Calculated properties

With MACE-MPA-0 (machine-learned potential), we obtain for a neutral N vacancy (site 2 of 3) in Hf3ZrCN3 (Pmm2) (32-atom cell, from the pure elements) an energy of formation of 3.68 eV. Calculations on a Pt(110) slab (9.7 Å thick layer) with r2SCAN+rVV10 (remark: doubtful: it includes the strain energy of another functional's geometry) yield a surface energy of 2.50 J/m^2. Experimentally, Pt (Fm-3m) has a mean surface energy of 2.28 J/m² (polycrystal). Calculations on a (11$\bar{2}$0) thin film of YGa$_{2}$ (thickness ≈ 8 Å, Li substituted for the outermost Ga) with optB88-vdW (remark: doubtful) yield a density of states within about 0.2 eV of the Fermi energy of 0.947 states/eV per atom. With DFT (LDA), we obtain for $\mathrm{Cl_{S}}$ (site 3 of 3) in TiMoS$_{3}$Se (P3m1) (1-in-12 replacement) (remark: doubtful) a density of states within about 0.4 eV of the Fermi energy of 0.328 states/eV per atom. With PBE+D3, we obtain for a neutral As vacancy (site 5 of 5) in In3Al3PAs5 (Pmm2) (24-atom cell) (remark: doubtful) a total magnetization of the cell of 0.406 μB and a largest single-site spin moment (m$_{max}$) of 0.090 μB. Calculations on a (110) thin film of CuZn (thickness ≈ 8 Å, Ti substituted for the outermost Cu) with DFT-PBE yield a density of states within about 0.2 eV of the Fermi energy of 1.073 states/eV per atom. Calculations on W substituting for Ti (site 2 of 3) in HfTi3C3N (R3m) (1 in 12) with DFT-PBEsol yield a substitutional energy of 1.25 eV. Calculations on neutral $\mathrm{H_{i}}$ in LaCuOS (P4/nmm) (vs. pure elements, 32 atoms/cell) with PET-OMat-S (machine-learned potential) yield an energy of formation of 1.43 eV. With DFT-PBE, we obtain for Ca$_{9}$SnGe$_{2}$O$_{3}$ (P$\bar{3}$m1) a formation energy from the elements of -1.59 eV/atom. Calculations on an antifluorite Na$_{2}$S(110) slab (Fm$\bar{3}$m) (11.6 Å thick layer) with MACE-MPA-0+D3(BJ) (machine-learned potential) yield a surface energy of 0.64 J/m^2. Calculations on Cd2SeS (P-4m2) with DFT-PBEsol yield a frequency of the highest optical mode at Γ in the computed cell of 270.7 1/cm and an E$_{mix}$ (ref. CdS and CdSe, both F$\bar{4}$3m) of 5.753 meV/atom. Calculations on $\mathrm{Bi_{Sn}}$ (site 2 of 2) in Li$_{2}$Sn$_{5}$ (P4/mbm) (10% Bi doping) with DFT-PBEsol (remark: doubtful) yield a density of states within about 0.4 eV of the Fermi energy of 0.315 states/eV per atom. Calculations on the (110) surface of Rb4HCl3 (P4/mmm) (9.7 Å film) with DFT-PBEsol yield a valence band maximum below the vacuum level of 3.86 eV. With PBE+D3(BJ), we obtain for ordered W$_{0.5}$Mo$_{0.5}$S$_{2}$ (Pmma) a formation energy from the elements of -0.98 eV/atom. Calculations on the (100) surface of NiFe (C2/m) (12.3 Å film) with PET-OMat-S (machine-learned potential) yield a surface energy of 2.05 J/m^2. With WC, we obtain for $\mathrm{Ga_{Si}}$ in CaSnSiO$_{5}$ (C2/c) (1-in-4 replacement) a total magnetization of the cell of 1 μB and a largest single-site spin moment (m$_{max}$) of 0.216 μB.